{"formula": "Zr2TaWSi2", "sg": "Pmn21", "xc": "BLYP", "density of states N(E) averaged over approximately EF ± 0.4 eV [states/eV per atom]": 0.326}
{"formula": "Sc3Ru2Ni", "sg": "P4/mmm", "case": "(110) surface, 4.5 Å film", "xc": "r2SCAN", "work function [eV]": 4.0}
{"formula": "CuSr2", "sg": "I4/mmm, no. 139", "xc": "mBEEF", "remark": "doubtful: it includes the strain energy of another functional's geometry", "ΔHf [eV per atom]": 0.0}
{"formula": "CGeTi3(110) surface", "sg": "Cmcm, no. 63", "case": "9.1 Å thick film", "xc": "PBEsol", "work function [eV]": 3.4}
{"formula": "Cs2UBr6 (cesium hexabromouranate(IV))", "sg": "Fm-3m, no. 225", "xc": "r2SCAN", "maximum atom-resolved spin moment [μ_B]": 2.109}
{"formula": "HfPdZn4", "sg": "P6/mmm", "case": "Cd substituting for Zn, 1 in 24", "xc": "PBEsol", "density of states N(E) averaged over approximately EF ± 0.4 eV [states/eV per atom]": 0.342}
{"formula": "AlSi2Y", "sg": "P-3m1, no. 164", "xc": "TM", "density of states N(E) averaged over approximately EF ± 0.2 eV [states/eV per atom]": 0.303}
{"formula": "Rh3W(111) surface", "sg": "Pm-3m, no. 221", "case": "11.0 Å thick film", "xc": "vdW-DF3-opt2", "density of states N(E) averaged over approximately EF ± 0.2 eV [states/eV per atom]": 0.780}
{"formula": "Au4Mn3(110) surface", "sg": "I4/mmm, no. 139", "case": "4.7 Å thick film", "xc": "r2SCAN", "remark": "not the ground state", "density of states N(E) averaged over approximately EF ± 0.2 eV [states/eV per atom]": 0.439, "degree of spin polarisation around EF [%]": -27.58, "maximum atom-resolved spin moment [μ_B]": 4.499}
{"formula": "Ba2CaFeO6", "sg": "Fm-3m", "xc": "PBEsol", "total magnetic moment per atom [Bohr magnetons per atom]": 0.4}
{"formula": "Bi3Se2TeY6(010) surface", "sg": "C2/m, no. 12", "case": "19.2 Å thick film", "xc": "BEEF-vdW", "work function [eV]": 3.5}
{"formula": "Cu4GaLa2Zn3", "sg": "P-4m2, no. 115", "case": "Ga_i⁰, 30 atoms/cell", "xc": "r2SCAN", "density of states N(E) averaged over approximately EF ± 0.4 eV [states/eV per atom]": 0.520}
{"formula": "Co5Rh3", "sg": "P2/m, no. 10", "xc": "r2SCAN", "total magnetic moment per atom [Bohr magnetons per atom]": 1.6}
{"formula": "WCrFe", "sg": "Imma", "case": "Nb substituting for W, 1 in 12", "xc": "r2SCAN", "density of states N(E) averaged over approximately EF ± 0.4 eV [states/eV per atom]": 1.098}
{"formula": "LiS2Y", "sg": "I41/amd, no. 141", "xc": "PBEsol", "ΔHf [eV per atom]": -1.9}
{"formula": "Ge2Ni2PdPtSi2", "sg": "Pm, no. 6", "xc": "r2SCAN", "Ge–neighbour distance averaged over the 6 closest atoms [angstrom]": 2.471, "Si–neighbour distance averaged over the 6 closest atoms [angstrom]": 2.463}